First-principles data

compound & space group & theory & energy of mixing from InGaSb2 and InGaAs2 in the R3m structure [meV/atom] \\
\hline
Ga$_{3}$In$_{3}$Sb$_{5}$As & Cm & DFT (LDA) & -4.135 \\